Computed values

formula	symmetry	theory	remark	top zone-centre optical mode [cm^-1]
ordered Mg0.5Cd0.5Ag	Fm-3m, cubic	PET-OMAD-S (machine-learned potential)	without LO-TO splitting	216
ordered ScGa0.5Al0.5O3	Cm, monoclinic	SevenNet-l3i5+D3(BJ) (machine-learned potential)	without LO-TO splitting	740